Calculated properties

Within DFT-r2SCAN, polar Pca2₁ ZrO2 containing In on 6.25% of cation sites together with compensating O-site vacancies on 1.56% of O sites (film orientation (001), biaxial strain -2%, one Zr30In2O63 SQS, switching path: uniform, via tetragonal) (remark: not checked against measurements) is found to have a ferroelectric switching energy barrier of 31.1 meV per formula unit, an end-point energy difference of the switching path (final minus initial) at fixed dopant arrangement of -0.9 meV per formula unit and a P_s = ΔP/2 along the c axis of 54.3 μC cm⁻².
thermal ALD of Cu on Cu(111) using Cu(acac)2 and CH3CH2OH (doses: 10 Pa for 2 s then 100 Pa for 10 s, with 5 s purges, acac: acetylacetonate) was studied in a mean-field microkinetic model on rev-vdW-DF2 (worse than guessing on published processes) (remark: this model missed its lab check; the precursor already loosens a ligand as it lands; the model has no sink for the precursor's carbon, so any that stays limits growth; no sign that the precursor is stable; near this end, a gap in growth may be false, as a full layer can jam in the model), where its top of the ALD temperature window over a 50 to 400 °C sweep equals 125 °C.
Within ωB97X-D3(BJ), the bimolecular gas-phase exchange RhCl(PF3)2 + Al(C2H5)3 → Rh(C2H5)(PF3)2 + Al(C2H5)2Cl is found to have a length of the newly formed Rh–C bond in the first product of 2.06 Å, a MBO(Rh–C) for the new bond in the first product of 0.81, a charge on Rh in the first product from Hirshfeld population analysis of 0.04 e, an interatomic distance R(Al-Cl) of the newly created bond in the second product of 2.11 Å, a Mayer's bond order for the new aluminum-chlorine bond in the second-listed product of 1.14 and a Hirshfeld charge at the Al center of the second product of 0.56 e.
The reaction Si-Si + HCl → Si-Cl + H-Si of one molecule with one Si-Si bond in hydrogenated amorphous Si network (H12Si108) in which 10% of the atoms are H (Si bonded to 4 Si is attacked and Si bonded to 4 Si leaves, its back bonds at 62°, 111° and 138° to the one 2.29 Å bond chosen for a low TS) was studied in rev-vdW-DF2 on r2SCAN+rVV10 geometries (remark: the same calculation in r2SCAN+rVV10 missed its lab check on reaction energies; a learned potential made the glass; other bonds change too; some cells of the glass have a lower form; the attacked bond doesn't fully break), where its energy of reaction from the separated gas molecule and glass, negative when energetically favored equals -0.97 eV.
Within DFT-HSE06, an interstitial C atom (C(i)) in MgZn3Se4 (P-43m) (ordered alloy, elemental reference states for all atomic chemical potentials) (remark: a lower state may be missing; not checked against measurements) is found to have a formation energy for E_F in the middle of the band gap of 5.56 eV, a thermodynamically stable charge state at E_F = E_VBM + E_g/2 of 1 e, a defect formation energy at the valence band maximum (q = +2) of 3.75 eV, a defect formation energy at the valence band maximum (q = +1) of 4.25 eV, a defect formation energy at the valence band maximum (q = 0) of 5.61 eV and a defect formation energy at the valence band maximum (q = -1) of 7.62 eV.
The reaction Se-Se + H2S → Se-SH + H-Se of one molecule with one Se-Se bond in GeSe2 glass (at one 2.36 Å bond picked as typical, with the attacked Se bonded to 1 Se and 1 Ge, and the leaving Se to 1 Ge and 1 Se at an angle of 98° to the bond, at the transition state) was studied in r2SCAN+rVV10 (remark: a learned potential made the glass; other bonds change too; the highest of 2 saddles), where its q_Bader(attacked Se) equals 0.18 e, its Bader effective charge of the departing Se atom equals -0.14 e, its net Bader charge on the reacting molecule's S equals -0.12 e and its net Bader charge on the transferring H equals -0.04 e.
V_O–H complex near the a-ZrO2/a-Al2O3 interface (d_int = 0.1 Å (in a-Al2O3, from interface #1)) was studied in DFT-r2SCAN (remark: one site in one model; the glass itself may hold the carrier; the same calculation in HSE06 missed its lab check), where its (+1/0) charge transition level above the VBM of amorphous ZrO2 equals 3.80 eV.
Within LAK on r2SCAN geometries, an In atom (neighbours O at 2.07, 2.12 and 2.20 Å; H at 1.91 Å; nearest metal Zn at 2.66 Å; 1.9 Å from the defect) with the most spin in its sphere at an O vacancy holding one H (charge 0; as H on metal; the missing O was bonded to 2 In and 1 Zn; nearest metals Zn at 1.9 Å, In at 1.9 Å, In at 2.9 Å, In at 2.9 Å and Ga at 3.2 Å) in amorphous InGaZnO_x (In/Ga/Zn molar ratio 4/2/3) (remark: a learned potential made the glass; this form is never the stable one in HSE06) is found to have a l = 0 component of the spin population in the atom's PAW augmentation sphere of 0.096 electrons, a p component of the local spin magnetization in the PAW sphere of 0.096 electrons and a d-projected spin population within the atomic PAW sphere of 0.006 electrons.
Vacancy-mediated migration of Ge in RuTi (Pm-3m) (at a Ru lattice site with a paired Ru vacancy, rich limits bounded by the pure elements or by spontaneously forming vacancies, no competing compounds included) was studied in RPBE on r2SCAN geometries (remark: the same calculation in r2SCAN missed its lab check; an upper bound; diffusion in real samples may be far faster), where its E_a for diffusion, equilibrium c_v, Ru-rich equals 6.26 eV and its E_a for diffusion, equilibrium c_v, Ti-rich equals 4.77 eV.
Within transition-state theory on HSE06-D3(BJ)//r2SCAN+rVV10, the reaction O-H* + InMe3 → O-InMe2* + CH4 (first ligand exchange) on β-Si3N4(0001) terminated with 6.0 OH and 6.0 NH groups per nm² (A_cell = 1.50 nm²) (remark: r2SCAN+rVV10 missed its lab check on barriers) is found to have a log10 of the rate constant (s⁻¹) for reaction from the adsorbed state at 300 °C of 8.6 and a log10 of the rate constant (s⁻¹) for reaction from the adsorbed state at 400 °C of 9.3.
The band of the O-H stretch of weakly hydrogen-bonded OH bonded to Si (one mode per cell) at the reacting site after the step O-H* + Hf(MeCp)2Me(OMe) → O-Hf(MeCp)Me(OMe)* + MeCpH on α-cristobalite SiO2(101) surface with 4.9 single silanol groups per nm² (1.6 nm² per periodic cell) was studied in DFT-PBEsol (remark: not checked against measurements; the product may have lower forms; rough, from few k-points), where its IR band intensity per simulation cell (sum over both field directions parallel to the surface) equals 390 km/mol.
Within rev-vdW-DF2//r2SCAN+rVV10, the reaction Sc* + TaCl5(g) → [1 Ta in Sc's place, with 2 Cl adsorbed]* + ScCl3(g) at a top Sc atom (originally bonded to 5 O) on bare bixbyite Sc2O3(111) (1.67 nm² cell) (remark: not checked against measurements) is found to have a reaction energy for the conversion step of -3.03 eV.
Within r2SCAN+rVV10, polar orthorhombic (Pca21) Hf0.5Zr0.5O2 with Ba on 3.12% of the cation sites and compensating vacancies on 1.56% of the O sites ((001) film at -3% biaxial strain, one quasi-random Zr16Hf15BaO63 cell, lowest unconstrained path found for polarization reversal in 32 formula units) is found to have a V_TS per cation of 32.53 Å3 and a computed band gap (at the transition state) of 4.27 eV.
Within DFT-r2SCAN, a substrate-free layer, 0.62 nm thick, parallel to the (111) plane of NiSi2 (Fm-3m) (6 atomic layers thick, terminated on each side by Si 0.78 Å above the next Ni plane before relaxation, current in the [1-21] direction at 300 K) (remark: not checked against measurements; magnetic here, unlike the bulk, perhaps spuriously; another spin state competes) is found to have a ballistic electrical conductance per unit width with a rigid -0.1 eV shift of the Fermi level of 4.08 G₀/nm and a ballistic electrical conductance per unit width with a rigid +0.1 eV shift of the Fermi level of 4.42 G₀/nm.
Within HSE06 on r2SCAN geometries, an O atom (bonded to 2 Ga and 1 Zn; 3.24 Å from the defect) at an O vacancy (charge +2; the missing O was bonded to 1 In, 1 Ga and 1 Zn; nearest metals Ga at 2.4 Å, In at 2.5 Å, Zn at 2.6 Å, Ga at 2.8 Å and Zn at 3.3 Å) in reduced-density amorphous InGaZnO4 (ρ = 5.24 g cm⁻³) (remark: such values missed their lab check; a learned potential made the glass) is found to have a ¹⁷O QCC (C_Q) of 5.83 MHz.
Within r2SCAN molecular dynamics, the recoil ejection of Hf from the surface of bare amorphous HfO2 (kick along the outward normal to the Hf atom, which has 5 Hf-O bonds to the surface and lies 1.85 Å below the highest atom, 1.19 nm² cell at 0 K, one trajectory after a recoil of 19.41 eV, the departing fragment being the kicked atoms with any ligands that hung on them, less any that have broken away) (remark: may be off, as the trajectory didn't conserve energy well; a learned potential made the glass) is found to have a force opposing the fragment's departure at 136.15 fs of 3.99 eV/Å, a force opposing the fragment's departure at 196.42 fs of -1.81 eV/Å and a force opposing the fragment's departure at 253.88 fs of 1.49 eV/Å.
Ru randomly substituted for W in W (Im-3m) (6.0 for every 100 atomic sites of the perfect crystal) was studied in DFT-PBEsol, where its density of states at the Fermi level equals 0.64 states/(eV atom).
the SiH3N(CH3)2 + (CH3)3CNH2 → SiH3NHC(CH3)3 + HN(CH3)2 TS (protolysis, gas phase) (singlet pathway) was studied in ωB97X-D3(BJ), where its length of the breaking Si–N bond equals 1.90 Å, its Mayer bond order (MBO) of the Si–N bond being broken equals 0.73, its length of the breaking H–N bond equals 1.37 Å, its Mayer bond order (MBO) of the H–N bond being broken equals 0.42, its distance between the Si and N atoms of the bond being made equals 2.03 Å and its Mayer bond order of the incipient Si···N bond equals 0.63.
Within LAK on r2SCAN geometries, a Zn atom (bonded to 4 O; 3.79 Å from the defect) at an O vacancy holding one H (charge +1; as H on metal; the missing O was bonded to 1 In and 3 Zn; nearest metals Zn at 2.0 Å, Zn at 2.1 Å, In at 2.4 Å, Zn at 2.8 Å and Zn at 3.4 Å) in a-InZnO (In:Zn = 1:3) (remark: such values missed their lab check; a learned potential made the glass) is found to have a ⁶⁷Zn quadrupolar coupling constant C_Q of 23.8 MHz.
Within LDA on r2SCAN+rVV10 geometries, a metal-ferroelectric-metal stack of (001)-oriented P4mm PbZr0.5Ti0.5O3 and V(001) electrodes at zero bias (17 cation planes thick, ending in PbO, ordered alloy, bcc V strained to fit the film, single domain) (remark: not checked against measurements; the electrode is strained by up to 5.3%; an interface reacted) is found to have an electric field in the film perpendicular to the interfaces (positive in the polarisation direction) of -0.9 MV/cm.
Within r2SCAN+rVV10, sphalerite-structure AlN:(Be,Ge) with 12.5 at.% Be and 12.5 at.% Ge relative to all cations (zero external stress, random alloy modelled by one Al36Be6Ge6N48 SQS) (remark: not checked against measurements) is found to have a unit-cell dimension a of 4.329 Å.
Within RPBE//rev-vdW-DF2, the reaction Co(tmeda)Cl2(g) + 3 SiH2I2(g) → CoSi2(s) + tmeda(g) + SiCl2(g) + 3 H2(g) + 3 I2(g) (tmeda: tetramethylethylenediamine) (remark: this method missed its lab check, putting depositions too far uphill) is found to have an electronic energy of reaction of 3.05 eV, a reaction free energy at 200 °C with each gas at 1 bar of 0.65 eV, a reaction free energy at 300 °C with each gas at 1 bar of 0.22 eV and a reaction free energy at 400 °C with each gas at 1 bar of -0.23 eV.
The reaction H2O → OH* + H* (dissociative adsorption) on clean (110) surface of Nb (in-plane supercell area 1.23 nm²) was studied in rev-vdW-DF2//r2SCAN+rVV10 (remark: r2SCAN+rVV10 missed its lab check on barriers), where its activation barrier relative to the adsorbed state equals 0.18 eV, its apparent barrier referenced to separated reactants equals -0.50 eV and its reverse barrier equals 2.40 eV.
Si on the Al site (Si(Al)) in Mo3Al (Pm-3n) was studied in DFT-r2SCAN, where its QTAIM atomic charge q(Si) equals -0.65 e, its μ(Si) equals 0 Bohr magnetons, its Ω_rel equals -2.3 Å3 and its closest Si-Mo contact equals 2.75 Å.